hydroxylated monoclinic HfO2(001), 7.6 bridging OH groups per square nanometre, recoil ejection of H from the surface, outward normal impulse on an outermost hydrogen atom bound to 1 surface oxygen atom, recoil energy 6.641 eV, one trajectory in a 1.06 nm² simulation cell at 0 K; r2SCAN molecular dynamics; backward pull on the H atom 1.57 fs into the trajectory: 5.14 eV/Å; backward pull on the H atom 3.53 fs into the trajectory: 4.79 eV/Å; backward pull on the H atom 6.69 fs into the trajectory: 1.91 eV/Å; backward pull on the H atom 11.82 fs into the trajectory: 0.13 eV/Å; backward pull on the H atom 17.66 fs into the trajectory: 0.04 eV/Å